With rev-vdW-DF2, we obtain for RuF5* → RuF4* + F* on Ru/Si-terminated RuSi(110) with the CsCl structure a transition-state Ru–F bond length for the bond being broken of 2.70 Å, an abs(ν_imag) at the TS, rigid slab of 69 1/cm, a q_ads(TS), net Bader charge of -2.08 e and a zero-point energy contribution to the forward activation barrier of 0.03 eV.
With rev-vdW-DF2, we obtain for the reaction RuF5* → RuF4* + F* on Ru(0001) a transition-state Ru–F bond length for the bond being broken of 2.68 Å, an abs(ν_imag) at the TS, rigid slab of 129 1/cm, a q_ads(TS), net Bader charge of -1.57 e and a zero-point energy contribution to the forward activation barrier of -0.03 eV.